DFT results

When the AsO2 + Cl channel of gas-phase AsO2Cl dissociation is calculated with B2GP-PLYP-D3(BJ)//ωB97X-D3(BJ) (remark: not checked against measurements), the BDE(0 K) is 2.56 eV.
We ran HSE06-D3(BJ)//r2SCAN+rVV10 on bis(tert-butylimido)bis(dimethylamido)molybdenum adsorbed on a-Al2O3 with an OH site density of 7.2 sites/nm² (in-plane cell area 2.22 nm²) (remark: not checked against measurements; includes a surface proton's move; one patch of a glass that a learned potential made; the slab has a lower form) and found that its energy change on adsorption of the intact molecule (negative if bound) is -1.75 eV.